Simulation summary

crystal & space group & system & method & remark & result \\
\hline
NiCo$_2$Ru & R3m & - & PBEsol & - & aggregate compressional wave velocity V$_P$ 6.353 km s⁻¹; v$_t$ (polycrystal) 3.418 km s⁻¹; Debye temperature Θ$_D$ from the average sound velocity 506.3 K \\
GaZnAu$_4$Sc$_2$ & R$\bar{3}$m & - & PBEsol & - & K$_0$ 126 GPa \\
Ga$_4$InNAs$_4$(11$\bar{2}$0) surface & R3m & 7.8 Å film & HSE06 & doubtful: it includes the strain energy of another functional's geometry & γ$_{surf}$ 0.58 J m⁻² \\
Al$_2$Fe$_3$Si$_3$ & P$\bar{1}$ & Sn atom occupying an Al lattice site (Sn$_\text{Al}$) (15-fold site), 1 in 8 & r²SCAN+rVV10 & doubtful & substitution energy E$_{sub}$ 1.87 eV \\
CaTi2WO8 & C2/m & (100) surface, 10.5 Å film & HISS & - & E$_{vac}$ − E$_{VBM}$ 8.46 eV \\
Zr$_4$ScN$_5$ & - & (110) thin film, about 10 Å thick ({210} on the underlying cubic axes), with C for the outermost N & PBEsol & - & electron work function 3.16 eV \\
Al$_3$InP$_2$As$_2$ & Cm & - & PBEsol & doubtful: it relaxed to a cell whose proportions differ from the given one's by over 8% & calculated maximum gap around the Fermi energy 1.382 eV; calculated occupied-unoccupied gap 1.382 eV \\
AuRh$_2$Zr$_2$ & P4/mbm & - & PET-OMAD-S (machine-learned potential) & - & single-crystal elastic constant C44 59.36 GPa; polycrystalline Poisson's ratio ν (Hill average) 0.357; aggregate compressional wave velocity V$_P$ 4.604 km s⁻¹; v$_t$ (polycrystal) 2.170 km s⁻¹; Debye temperature Θ$_D$ from the average sound velocity 280.3 K \\
Sr$_2$Ba$_4$N$_3$H$_3$ & C2/m & - & HSE06 & - & calculated VBM–CBM gap 2.63 eV \\
ordered Mg$_3$In$_{0.5}$Al$_{0.5}$ & P4/mmm & - & LDA & - & heat of formation -0.06 eV atom⁻¹ \\
TiNbSe & P4/nmm & sheet, 1 layer & LDA & - & cleavage energy 0.38 J m⁻² \\
MgCaSrAsSb & Cmc2$_1$ & - & TPSS & - & average electron effective mass 0.31 m0 \\
Ga$_2$NiSc(001) surface & Cmcm & 12.8 Å film & PBEsol & - & DOS within ~0.2 eV of E$_F$ 0.552 states/eV per atom \\
GaNa$_3$I$_4$(100) surface & I4/mmm & 16.0 Å film & BEEF-vdW & doubtful: it includes the strain energy of another functional's geometry & γ$_{surf}$ 0.14 J m⁻² \\
Mo$_4$Ti$_3$HfN$_4$ & I4mm & - & HSE06 & - & atomic volume 12.0 A^3/atom \\
Sn$_2$Eu$_2$O$_7$ pyrochlore & - & neutral missing O atom (v$_\text{O}$) (next to 4 Eu), 44-atom cell & PBEsol & - & average outward movement of the atoms coordinating the defect site 0.092 Å; largest host-atom relaxation distance 0.093 Å \\